{"formula": "cubic palladium", "sg": "Fm-3m", "case": "I–vacancy complex, I neighboring 12 Pd, incl. vacancy formation, μ_I from I2(g)", "xc": "RPBE on rescaled r2SCAN geometries", "remark": "not checked against measurements; run without spin, though r2SCAN would give the crystal moments", "solution energy without ZPE correction [eV]": 0.82, "zero-point-corrected dissolution energy (zero-point term from r²SCAN) [eV]": 0.83}
{"formula": "V_O near the a-La2O3/a-HfO2 interface", "case": "0.4 Å deep in the a-La2O3 layer measured from interface 2, bonded to 1 Hf and 3 La", "xc": "hybrid DFT (HSE06)", "remark": "one site in one model; this method missed its lab check", "isotropic Hf-177 hyperfine coupling constant of the atom with the largest spin density, charge state +1 [MHz]": 189.5}
{"formula": "atomic N adsorbed on fluorinated α-Al2O3(1-102), with 8.2 terminal F and 8.2 bridging F per nm²", "case": "coverage of 0.82 nm⁻²", "xc": "ωB97M-V//r2SCAN+rVV10", "remark": "not checked against measurements; the surface is metastable, as it has a lower form", "binding energy to the surface (negative if bound) [eV]": -0.07, "E_ads (vs. ½ N2) [eV]": 4.93}
{"formula": "SiO2/4H-SiC (polar faces, model 4)", "case": "C atom (bonded to 1 C at 1.61 Å and 3 Si at 1.89 to 1.94 Å; 1.3 Å from the defect's centre; 1.2 Å into the 4H-SiC from the interface at the Si face (0001) of 4H-SiC) at a regular C-C bond with added 2 H (charge 0; 0.6 Å into the 4H-SiC from the interface at the Si face (0001) of 4H-SiC) in a stack", "xc": "r2SCAN ΔSCF on HSE06 geometries", "remark": "atoms' shifts narrowly missed their lab check; one small model of the interface; the named bond stays whole, and another breaks", "C 1s core-level shift relative to the same atom in the defect-free structure [eV]": -0.01}
{"formula": "F impurity at the hcp Ru (20-21)[1-210] symmetric tilt GB", "case": "GB solute coverage = 1.39 atoms nm⁻²", "xc": "DFT (r2SCAN)", "remark": "this method missed its lab check", "minimum segregation energy over all sites, relative to the most stable bulk Ru site (negative if bound) [eV]": -1.66}
{"formula": "PbZrO3", "sg": "Pbam", "case": "Ru on Zr's site", "xc": "DFT (r2SCAN)", "Ru–O nearest-neighbour bond length for charge +4 [Å]": 1.84, "magnitude of the Ru displacement from its lattice site for defect charge +4 [Å]": 0.09, "Ru–O nearest-neighbour bond length for charge +3 [Å]": 1.82, "magnitude of the Ru displacement from its lattice site for defect charge +3 [Å]": 0.09, "Ru–O nearest-neighbour bond length for charge +2 [Å]": 1.87, "magnitude of the Ru displacement from its lattice site for defect charge +2 [Å]": 0.07}
{"formula": "perovskite BaZrO3 with 1 In for Zr and 1 Nb for Zr in 8 formula units", "case": "lowest arrangement found, stress-free, space group P-1, pseudocubic axes a ≤ b ≤ c, single domain at 0 K and fixed strain", "xc": "DFT-PBEsol", "remark": "the same calculation in r2SCAN+rVV10 missed its lab check; its symmetry isn't settled", "directionally averaged static relative permittivity εr": 71.9, "static dielectric constant along a": 84.0, "static εr along b": 50.9, "static permittivity parallel to the c axis": 80.9}
{"formula": "gas-phase dissociative ionization e⁻ + GeH2(NMe2)2 → GeH2(NMe2) + NMe2⁺ (rearranged) + 2 e⁻", "xc": "ωB97M-V//ωB97X-D3(BJ)", "remark": "not checked against measurements", "thermochemical onset at 0 K [eV]": 8.72}
{"formula": "Cl-precovered Rh(211) (5.6 Cl per nm²) with adsorbed CH2OH", "case": "periodic surface cell of 1.07 square nanometres", "xc": "RPBE//rev-vdW-DF2", "remark": "the same calculation in rev-vdW-DF2 missed its lab check on clean surfaces", "ΔE_form with CH4, H2O and H2 gases as the energy reference [eV]": 1.96, "change in adsorbate binding energy from the clean surface (positive = weakened, negative = strengthened) [eV]": 0.61}
{"formula": "reactant complex of the gas-phase ligand exchange Al(CH3)2Cl + Si(CH3)3(N(CH3)2) → Al(N(CH3)2)(CH3)Cl + Si(CH3)4", "case": "singlet spin state", "xc": "ωB97X-D3(BJ)", "Si–C distance (bond formed in the reaction) [Å]": 4.09, "silicon-carbon bond order from Mayer analysis for the bond that the reaction forms": 0.00}
{"formula": "second transition state in the aqueous cleavage of the Si-Si bond of Si(OH)3-Si(GeH3)3 (a cluster model of SiGe) by OH⁻", "case": "3 further explicit waters, etchant at 1 mol/L, associative path; at this point: Si-Si breaks", "xc": "ωB97M-V/SMD//B3LYP-D4", "bond order (Wiberg) of the Si–Si linkage to the departing fragment": 0.49, "q_IAO(central Si) [e]": 1.73, "net atomic charge of the leaving Si from IAO population analysis [e]": -0.28}
{"formula": "clean rutile TiO2(110)", "case": "ordered monolayer of the alcohol C8H18O (R-OH → RO* + H*, R = octyl, H* on a surface anion), areal density 3.49 nm⁻², 2-molecule supercell", "xc": "rev-vdW-DF2", "remark": "this kind of calculation missed its lab check; sensitive to the slab's thickness; such changes were mostly too negative; protons moved, so the layer isn't quite the equation's product", "coating-induced vacuum level shift without band bending [eV]": -1.65}
{"formula": "wurtzite-structure ZnO with 33.3% of its cation sites occupied by Mn", "case": "cell and ions relaxed to zero stress, single Zn32Mn16O48 SQS cell", "xc": "r2SCAN+rVV10", "remark": "an electronic state is unsure", "average QTAIM atomic charge of Zn [e]": 1.28, "average QTAIM atomic charge of Mn [e]": 1.43, "average QTAIM atomic charge of O [e]": -1.33}
{"formula": "P diffusion along the coincidence interface of Rh(111) with O-terminated α-quartz SiO2(0001)", "case": "matched at 13:4 surface cells, rotated by 13.9°, SiO2 strained by -1.5% and -1.5%", "xc": "RPBE", "remark": "the same calculation in r2SCAN missed its lab check; an idealized interface", "E(substitutional P) − E(most stable P state there) [eV]": 0.19, "ΔE(P_Rh–V_Rh) vs. the lowest-energy P configuration there [eV]": 0.16}
{"formula": "baddeleyite-type hafnium(IV) oxide", "case": "substitutional silicon impurity at the hafnium site complexed with a substitutional niobium impurity at the hafnium site, spin-polarized, total moment 0 μB at charge state +1 and 1 μB at charge state 0", "xc": "DD-r2SCAN", "remark": "the host also self-traps holes; such values missed their lab check", "vertical emission energy for recombination of a valence band hole with the defect in charge state 0 [eV]": 3.47, "vertical excitation energy from the VBM to the defect level, initial charge state +1 [eV]": 5.39}
{"formula": "regular O atom near the a-HfO2/a-InGaZnO4 interface", "case": "5.6 Å into the amorphous HfO2 from interface 2, total charge +1, reaction: O-H → H on another O, sought towards the channel's middle", "xc": "DFT (r2SCAN)", "remark": "one path at one site in one model; only H's modes are counted; not checked against measurements", "ZPE correction to Ea,fwd with ordinary hydrogen (protium) [eV]": -0.140, "ZPE(TS) − ZPE(initial state), D isotope [eV]": -0.099, "change in reverse barrier height due to zero-point energy, H case [eV]": -0.131, "ZPE correction to the reverse activation energy (D) [eV]": -0.093, "zero-point energy correction to the reaction energy, with hydrogen [eV]": -0.008, "zero-point energy correction to the reaction energy, with deuterium [eV]": -0.006}